Simulation summary

FeNiB (Pnma), C substituting for B, 1 in 8 by PET-OMat-S (machine-learned potential) => substitution energy 1.58 eV
In3GaSb4 (Cm), Sn substituting for Sb (site 6 of 8), 1 in 24 by vdW-DF2 (remark: doubtful: it includes the strain energy of another functional's geometry) => substitution energy 0.64 eV
Pd2NiSn4 (R-3m), Sb substitutional on Sn (7-fold site), 1 of 16 replaced by HSE06 => substitution energy 0.15 eV
silver nitrate (P2_12_12), Cd substitutional on Ag, 1 of 8 replaced by PBEsol => substitution energy -0.34 eV
Y5ScSb6 (C2/m), Te substitutional on Sb (site 2 of 2), 1 of 18 replaced by HSE06 => substitution energy -0.79 eV
In4GaP2As3 (C2), Hg substituting for In (next to 3 As and 1 P), 1 in 12 by MACE-MPA-0 (machine-learned potential) => substitution energy 0.77 eV
TaNb2MoC2 (P3m1), Sn substituting for Ta, 1 in 4 by r²SCAN => substitution energy 3.16 eV
MnCo2Al (Fm-3m), Sb substitutional on Mn, 1 of 8 replaced by r²SCAN => substitution energy 0.99 eV
Mg5ZnO6 (R32), B substitutional on Zn, 1 of 4 replaced by PBEsol => substitution energy 1.31 eV
NiAs-type titanium monosulfide, Co substitutional on Ti, 1 of 18 replaced by r²SCAN (remark: doubtful: the cells may be in different spin or electronic states, so their differences needn't come from the stated change) => substitution energy 2.07 eV
Pb2CdSeTe2 (P-3m1), Sb substituting for Te, 1 in 8 by optB88-vdW (remark: doubtful: it includes the strain energy of another functional's geometry) => substitution energy 1.43 eV
Ti5Al2C3 MAX phase, Cr substitutional on Al, 1 of 8 replaced by HSE06 => substitution energy 1.85 eV
Ba3In2O5Se (P4/mmm), P substituting for Se, 1 in 4 by r2SCAN+D3(BJ)-ATM => substitution energy 3.25 eV
MnAu4Al2 (I4/mmm), Mg substitutional on Mn, 1 of 4 replaced by LDA (remark: doubtful: it includes the strain energy of another functional's geometry) => substitution energy -1.08 eV
Hf3NbN4 (R-3m), Bi substitutional on Nb, 1 of 4 replaced by rev-vdW-DF2 (remark: doubtful: it includes the strain energy of another functional's geometry) => substitution energy 6.71 eV
Ba2CdPoO6 (Fm-3m), F substituting for O, 1 in 24 by r²SCAN (remark: doubtful) => substitution energy -1.97 eV
Sr2Al3Sn (R-3m), Na substitutional on Sr, 1 of 8 replaced by HSE06 (remark: doubtful: it includes the strain energy of another functional's geometry) => substitution energy 1.01 eV
L1₂-ordered Pt3Ag, Nb substitutional on Pt, 1 of 24 replaced by r²SCAN => substitution energy -2.11 eV
chalcopyrite ZnGeP2 (I-42d), Cd substituting for Ge, 1 in 8 by MS-B86bl (remark: doubtful: it includes the strain energy of another functional's geometry) => substitution energy 1.83 eV
Ba2Pd6AlAs (R-3m), In substitutional on Al, 1 of 4 replaced by r²SCAN => substitution energy 0.71 eV
Fr3Cu3As2 (R-3m), Ge substituting for As, 1 in 8 by r²SCAN => substitution energy 1.68 eV
MgNiP2O7 (C2), S substitutional on O (site 1 of 4), 1 of 21 replaced by GAM => substitution energy 4.13 eV
SrCa2ZnN (Pmmm), O substituting for N, 1 in 6 by PBEsol => substitution energy -3.89 eV
strontium tungstate (C2/c), Pt substitutional on W, 1 of 4 replaced by HSE06 (remark: doubtful: it includes the strain energy of another functional's geometry) => substitution energy 11.13 eV